First-principles data

alpha-Bi₂O₃
functional: r2SCAN shifted to the HSE06 gap
refractive index in the long-wavelength limit: 2.39
ion-clamped dielectric constant: 5.71
refractive index at 589 nm: 2.51
long-wavelength birefringence: 0.110
birefringence at a wavelength of 589 nm: 0.124
Vd: 16
observed: refractive index = 2.45 (monoclinic, at 589 nm, only one index listed)

MnV2SbO8 (Cmmm)
functional: r2SCAN+U
electron effective mass for density of states calculations: 0.80 m0
effective conduction band density of states (300 K): 1.8e+19 cm⁻³
spacing of the two lowest conduction bands in the spin channel of the CBM: 0.72 eV
separation between the spin-up and spin-down conduction band minima: 1.31 eV
hole effective mass: 0.59 m0
hole density-of-states effective mass: 1.8 m0

cubic La₃SnN (Pm-3m, No. 221)
functional: r2SCAN+rVV10
Im ε_inter at ħω = 0.5 eV: 11
Im ε_inter at ħω = 0.75 eV: 23
Im ε_inter at ħω = 1 eV: 22
Im ε_inter at ħω = 1.25 eV: 18
Im ε_inter at ħω = 1.5 eV: 8.4
Im ε_inter at ħω = 2 eV: 13

monoclinic C₁₃H₈F₂N₄S (C2/c, No. 15)
functional: r2SCAN+rVV10
electron effective mass me* at 26° to [101]: 3.4 m0
electron effective mass me* along the b direction: 3.5 m0
electron effective mass me* at 14° to [10−1]: 9.7 m0